Computed values

TiCu4Te4 (I-42m), phosphorus dopant on a tellurium site, 1 in 16 by r2SCAN+rVV10 => ΔE_sub 0.58 eV
Sb2AsS2 (C2/m), gallium dopant on an antimony site (3-fold site), 1 in 12 by PET-MAD-S 1.6+D3(BJ) (machine-learned potential) => ΔE_sub 0.02 eV